Calculated properties

LiAg2Ge (Fm-3m, #225), at the r2SCAN equilibrium geometry by HSE06 + Boltzmann transport with a constant mean free path (remark: not checked against measurements) -> three-axis-averaged transverse orbital Δρ/ρ(0) at Bℓ = 100 T nm (ℓ the mean free path) 0.51 %, three-axis-averaged transverse orbital Δρ/ρ(0) at Bℓ = 1000 T nm (ℓ the mean free path) 21 %, ordinary (orbital) longitudinal magnetoresistance averaged over three axes at a field–mean-free-path product of 100 T nm 0.51 %, ordinary (orbital) longitudinal magnetoresistance averaged over three axes at a field–mean-free-path product of 1000 T nm 17 %
Y2Pd2In (P4/mbm, #127), at the r2SCAN equilibrium geometry by r²SCAN + Boltzmann transport with a constant mean free path (remark: not checked against measurements) -> three-axis-averaged transverse orbital Δρ/ρ(0) at Bℓ = 100 T nm (ℓ the mean free path) 3.7 %, three-axis-averaged transverse orbital Δρ/ρ(0) at Bℓ = 1000 T nm (ℓ the mean free path) 79 %, ordinary (orbital) longitudinal magnetoresistance averaged over three axes at a field–mean-free-path product of 100 T nm 0.95 %, ordinary (orbital) longitudinal magnetoresistance averaged over three axes at a field–mean-free-path product of 1000 T nm 12 %
LaRhZn (Pnma, #62), relaxed using the r2SCAN functional, b the shortest axis and c the longest by r²SCAN + Boltzmann transport with a constant mean free path (remark: not checked against measurements) -> three-axis-averaged transverse orbital Δρ/ρ(0) at Bℓ = 100 T nm (ℓ the mean free path) 3.1 %, three-axis-averaged transverse orbital Δρ/ρ(0) at Bℓ = 1000 T nm (ℓ the mean free path) 60 %, ordinary (orbital) longitudinal magnetoresistance averaged over three axes at a field–mean-free-path product of 100 T nm 1.4 %, ordinary (orbital) longitudinal magnetoresistance averaged over three axes at a field–mean-free-path product of 1000 T nm 27 %
LuPd2Si2 (I4/mmm, #139), at the r2SCAN equilibrium geometry by r²SCAN+SOC + Boltzmann transport with a constant mean free path (remark: not checked against measurements) -> three-axis-averaged transverse orbital Δρ/ρ(0) at Bℓ = 100 T nm (ℓ the mean free path) 0.68 %, three-axis-averaged transverse orbital Δρ/ρ(0) at Bℓ = 1000 T nm (ℓ the mean free path) 26 %, ordinary (orbital) longitudinal magnetoresistance averaged over three axes at a field–mean-free-path product of 100 T nm 0.28 %, ordinary (orbital) longitudinal magnetoresistance averaged over three axes at a field–mean-free-path product of 1000 T nm 13 %
Lu3Ni6Si2 (Im-3m), r2SCAN structure by LAK + Boltzmann transport with a constant mean free path (remark: not checked against measurements) -> three-axis-averaged transverse orbital Δρ/ρ(0) at Bℓ = 100 T nm (ℓ the mean free path) 5.8 %, three-axis-averaged transverse orbital Δρ/ρ(0) at Bℓ = 1000 T nm (ℓ the mean free path) 130 %, ordinary (orbital) longitudinal magnetoresistance averaged over three axes at a field–mean-free-path product of 100 T nm 1.1 %, ordinary (orbital) longitudinal magnetoresistance averaged over three axes at a field–mean-free-path product of 1000 T nm 10 %
NbCoSi (Pnma, #62), relaxed using the r2SCAN functional, b the shortest axis and c the longest by PBEsol + Boltzmann transport with a constant mean free path (remark: not checked against measurements) -> three-axis-averaged transverse orbital Δρ/ρ(0) at Bℓ = 100 T nm (ℓ the mean free path) 2.4 %, three-axis-averaged transverse orbital Δρ/ρ(0) at Bℓ = 1000 T nm (ℓ the mean free path) 80 %, ordinary (orbital) longitudinal magnetoresistance averaged over three axes at a field–mean-free-path product of 100 T nm 1.0 %, ordinary (orbital) longitudinal magnetoresistance averaged over three axes at a field–mean-free-path product of 1000 T nm 21 %
Pd5CdP (P4/mmm), r2SCAN structure by PBEsol + Boltzmann transport with a constant mean free path (remark: not checked against measurements) -> three-axis-averaged transverse orbital Δρ/ρ(0) at Bℓ = 100 T nm (ℓ the mean free path) 1.4 %, three-axis-averaged transverse orbital Δρ/ρ(0) at Bℓ = 1000 T nm (ℓ the mean free path) 41 %, ordinary (orbital) longitudinal magnetoresistance averaged over three axes at a field–mean-free-path product of 100 T nm 0.63 %, ordinary (orbital) longitudinal magnetoresistance averaged over three axes at a field–mean-free-path product of 1000 T nm 15 %
Ca6Cu2Sn7 (C2/m), r2SCAN structure, axes b < c < a by LAK + Boltzmann transport with a constant mean free path (remark: not checked against measurements) -> three-axis-averaged transverse orbital Δρ/ρ(0) at Bℓ = 100 T nm (ℓ the mean free path) 3.4 %, three-axis-averaged transverse orbital Δρ/ρ(0) at Bℓ = 1000 T nm (ℓ the mean free path) 87 %, ordinary (orbital) longitudinal magnetoresistance averaged over three axes at a field–mean-free-path product of 100 T nm 1.8 %, ordinary (orbital) longitudinal magnetoresistance averaged over three axes at a field–mean-free-path product of 1000 T nm 24 %
Sn4As3 (R-3m, #166), at the r2SCAN equilibrium geometry by r²SCAN + Boltzmann transport with a constant mean free path (remark: not checked against measurements; without dispersion, so weakly bound layers or chains may lie too far apart) -> three-axis-averaged transverse orbital Δρ/ρ(0) at Bℓ = 100 T nm (ℓ the mean free path) 4.8 %, three-axis-averaged transverse orbital Δρ/ρ(0) at Bℓ = 1000 T nm (ℓ the mean free path) 97 %, ordinary (orbital) longitudinal magnetoresistance averaged over three axes at a field–mean-free-path product of 100 T nm 2.5 %, ordinary (orbital) longitudinal magnetoresistance averaged over three axes at a field–mean-free-path product of 1000 T nm 48 %
AlB2-type YB2 (P6/mmm), r2SCAN structure by HSE06 + Boltzmann transport with a constant mean free path (remark: not checked against measurements) -> three-axis-averaged transverse orbital Δρ/ρ(0) at Bℓ = 100 T nm (ℓ the mean free path) 0.31 %, three-axis-averaged transverse orbital Δρ/ρ(0) at Bℓ = 1000 T nm (ℓ the mean free path) 17 %, ordinary (orbital) longitudinal magnetoresistance averaged over three axes at a field–mean-free-path product of 100 T nm 0.094 %, ordinary (orbital) longitudinal magnetoresistance averaged over three axes at a field–mean-free-path product of 1000 T nm 6.3 %
tetragonal pentatungsten trisilicide, at the r2SCAN equilibrium geometry by r²SCAN+SOC + Boltzmann transport with a constant mean free path (remark: not checked against measurements) -> three-axis-averaged transverse orbital Δρ/ρ(0) at Bℓ = 100 T nm (ℓ the mean free path) 1.5 %, three-axis-averaged transverse orbital Δρ/ρ(0) at Bℓ = 1000 T nm (ℓ the mean free path) 48 %, ordinary (orbital) longitudinal magnetoresistance averaged over three axes at a field–mean-free-path product of 100 T nm 0.47 %, ordinary (orbital) longitudinal magnetoresistance averaged over three axes at a field–mean-free-path product of 1000 T nm 10 %
Lu2Ni12P7 (P-6, #174), at the r2SCAN equilibrium geometry by HSE06 + Boltzmann transport with a constant mean free path (remark: not checked against measurements) -> three-axis-averaged transverse orbital Δρ/ρ(0) at Bℓ = 100 T nm (ℓ the mean free path) 1.9 %, three-axis-averaged transverse orbital Δρ/ρ(0) at Bℓ = 1000 T nm (ℓ the mean free path) 71 %, ordinary (orbital) longitudinal magnetoresistance averaged over three axes at a field–mean-free-path product of 100 T nm 0.97 %, ordinary (orbital) longitudinal magnetoresistance averaged over three axes at a field–mean-free-path product of 1000 T nm 21 %
CuCo2S4 (Fd-3m), r2SCAN structure by LAK + Boltzmann transport with a constant mean free path (remark: not checked against measurements) -> three-axis-averaged transverse orbital Δρ/ρ(0) at Bℓ = 100 T nm (ℓ the mean free path) 0.29 %, three-axis-averaged transverse orbital Δρ/ρ(0) at Bℓ = 1000 T nm (ℓ the mean free path) 8.3 %, ordinary (orbital) longitudinal magnetoresistance averaged over three axes at a field–mean-free-path product of 100 T nm 0.17 %, ordinary (orbital) longitudinal magnetoresistance averaged over three axes at a field–mean-free-path product of 1000 T nm 3.8 %
Na2In (C2221, #20), at the r2SCAN equilibrium geometry, lattice constants ordered a < c < b by r²SCAN + Boltzmann transport with a constant mean free path (remark: not checked against measurements; its Fermi surface is small, so slight doping could change this greatly) -> three-axis-averaged transverse orbital Δρ/ρ(0) at Bℓ = 100 T nm (ℓ the mean free path) 4.3 %, three-axis-averaged transverse orbital Δρ/ρ(0) at Bℓ = 1000 T nm (ℓ the mean free path) 200 %, ordinary (orbital) longitudinal magnetoresistance averaged over three axes at a field–mean-free-path product of 100 T nm 0.68 %, ordinary (orbital) longitudinal magnetoresistance averaged over three axes at a field–mean-free-path product of 1000 T nm 6.3 %
Lu3Ir3Ga8 (Immm, #71), relaxed using the r2SCAN functional, a the shortest axis and c the longest by HSE06 + Boltzmann transport with a constant mean free path (remark: not checked against measurements) -> three-axis-averaged transverse orbital Δρ/ρ(0) at Bℓ = 100 T nm (ℓ the mean free path) 3.4 %, three-axis-averaged transverse orbital Δρ/ρ(0) at Bℓ = 1000 T nm (ℓ the mean free path) 91 %, ordinary (orbital) longitudinal magnetoresistance averaged over three axes at a field–mean-free-path product of 100 T nm 1.6 %, ordinary (orbital) longitudinal magnetoresistance averaged over three axes at a field–mean-free-path product of 1000 T nm 28 %
Ni3Te2 (P21/m, #11), relaxed using the r2SCAN functional, b the shortest axis and c the longest by r²SCAN+SOC + Boltzmann transport with a constant mean free path (remark: not checked against measurements) -> three-axis-averaged transverse orbital Δρ/ρ(0) at Bℓ = 100 T nm (ℓ the mean free path) 2.1 %, three-axis-averaged transverse orbital Δρ/ρ(0) at Bℓ = 1000 T nm (ℓ the mean free path) 53 %, ordinary (orbital) longitudinal magnetoresistance averaged over three axes at a field–mean-free-path product of 100 T nm 1.1 %, ordinary (orbital) longitudinal magnetoresistance averaged over three axes at a field–mean-free-path product of 1000 T nm 25 %
Ta5Ga3 (I4/mcm, #140), at the r2SCAN equilibrium geometry by LAK + Boltzmann transport with a constant mean free path (remark: not checked against measurements) -> three-axis-averaged transverse orbital Δρ/ρ(0) at Bℓ = 100 T nm (ℓ the mean free path) 4.0 %, three-axis-averaged transverse orbital Δρ/ρ(0) at Bℓ = 1000 T nm (ℓ the mean free path) 83 %, ordinary (orbital) longitudinal magnetoresistance averaged over three axes at a field–mean-free-path product of 100 T nm 2.2 %, ordinary (orbital) longitudinal magnetoresistance averaged over three axes at a field–mean-free-path product of 1000 T nm 34 %
rhombohedral B13C2, at the r2SCAN equilibrium geometry by r²SCAN + Boltzmann transport with a constant mean free path (remark: not checked against measurements) -> three-axis-averaged transverse orbital Δρ/ρ(0) at Bℓ = 100 T nm (ℓ the mean free path) 0.75 %, three-axis-averaged transverse orbital Δρ/ρ(0) at Bℓ = 1000 T nm (ℓ the mean free path) 28 %, ordinary (orbital) longitudinal magnetoresistance averaged over three axes at a field–mean-free-path product of 100 T nm 0.45 %, ordinary (orbital) longitudinal magnetoresistance averaged over three axes at a field–mean-free-path product of 1000 T nm 17 %
LuAgSn (P63mc, #186), at the r2SCAN equilibrium geometry by r²SCAN + Boltzmann transport with a constant mean free path (remark: not checked against measurements) -> three-axis-averaged transverse orbital Δρ/ρ(0) at Bℓ = 100 T nm (ℓ the mean free path) 0.97 %, three-axis-averaged transverse orbital Δρ/ρ(0) at Bℓ = 1000 T nm (ℓ the mean free path) 67 %, ordinary (orbital) longitudinal magnetoresistance averaged over three axes at a field–mean-free-path product of 100 T nm 0.13 %, ordinary (orbital) longitudinal magnetoresistance averaged over three axes at a field–mean-free-path product of 1000 T nm 4.9 %
Pt3Ga (P4/mbm, #127), at the r2SCAN equilibrium geometry by r²SCAN + Boltzmann transport with a constant mean free path (remark: not checked against measurements) -> three-axis-averaged transverse orbital Δρ/ρ(0) at Bℓ = 100 T nm (ℓ the mean free path) 2.1 %, three-axis-averaged transverse orbital Δρ/ρ(0) at Bℓ = 1000 T nm (ℓ the mean free path) 52 %, ordinary (orbital) longitudinal magnetoresistance averaged over three axes at a field–mean-free-path product of 100 T nm 1.1 %, ordinary (orbital) longitudinal magnetoresistance averaged over three axes at a field–mean-free-path product of 1000 T nm 21 %
Pt5TlSi (P4/mmm), r2SCAN structure by PBEsol + Boltzmann transport with a constant mean free path (remark: not checked against measurements) -> three-axis-averaged transverse orbital Δρ/ρ(0) at Bℓ = 100 T nm (ℓ the mean free path) 1.7 %, three-axis-averaged transverse orbital Δρ/ρ(0) at Bℓ = 1000 T nm (ℓ the mean free path) 43 %, ordinary (orbital) longitudinal magnetoresistance averaged over three axes at a field–mean-free-path product of 100 T nm 0.47 %, ordinary (orbital) longitudinal magnetoresistance averaged over three axes at a field–mean-free-path product of 1000 T nm 12 %
Mo3B2 (P4/mbm, #127), at the r2SCAN equilibrium geometry by r²SCAN+SOC + Boltzmann transport with a constant mean free path (remark: not checked against measurements) -> three-axis-averaged transverse orbital Δρ/ρ(0) at Bℓ = 100 T nm (ℓ the mean free path) 2.5 %, three-axis-averaged transverse orbital Δρ/ρ(0) at Bℓ = 1000 T nm (ℓ the mean free path) 44 %, ordinary (orbital) longitudinal magnetoresistance averaged over three axes at a field–mean-free-path product of 100 T nm 0.67 %, ordinary (orbital) longitudinal magnetoresistance averaged over three axes at a field–mean-free-path product of 1000 T nm 10 %
CaNi2P2 (I4/mmm), r2SCAN structure by PBEsol + Boltzmann transport with a constant mean free path (remark: not checked against measurements) -> three-axis-averaged transverse orbital Δρ/ρ(0) at Bℓ = 100 T nm (ℓ the mean free path) 0.37 %, three-axis-averaged transverse orbital Δρ/ρ(0) at Bℓ = 1000 T nm (ℓ the mean free path) 16 %, ordinary (orbital) longitudinal magnetoresistance averaged over three axes at a field–mean-free-path product of 100 T nm 0.18 %, ordinary (orbital) longitudinal magnetoresistance averaged over three axes at a field–mean-free-path product of 1000 T nm 9.8 %
BaPd2P4 (I4/mmm, #139), at the r2SCAN equilibrium geometry by PBEsol + Boltzmann transport with a constant mean free path (remark: not checked against measurements) -> three-axis-averaged transverse orbital Δρ/ρ(0) at Bℓ = 100 T nm (ℓ the mean free path) 3.2 %, three-axis-averaged transverse orbital Δρ/ρ(0) at Bℓ = 1000 T nm (ℓ the mean free path) 89 %, ordinary (orbital) longitudinal magnetoresistance averaged over three axes at a field–mean-free-path product of 100 T nm 0.96 %, ordinary (orbital) longitudinal magnetoresistance averaged over three axes at a field–mean-free-path product of 1000 T nm 20 %